DFT results

According to DFT-PBEsol, trigonal TiVMo2N4 (titanium vanadium molybdenum nitride) (space group P3m1) has an elastic constant C33 of 774.4 GPa, an elastic constant C44 of 237.1 GPa, a Poisson's ratio (Hill average) of 0.225, a longitudinal speed of sound in a polycrystal of 9.255 km/s, a transverse speed of sound in a polycrystal of 5.514 km/s and an elastic Debye temperature of 861.1 K. According to DFT-PBEsol, In4AlP3Sb2 (space group I-4m2) has an elastic constant C33 of 82.30 GPa, an elastic constant C44 of 36.50 GPa, a Poisson's ratio (Hill average) of 0.290, a Vickers hardness (empirical estimate) of 4.294 GPa, a longitudinal speed of sound in a polycrystal of 4.420 km/s and a transverse speed of sound in a polycrystal of 2.405 km/s.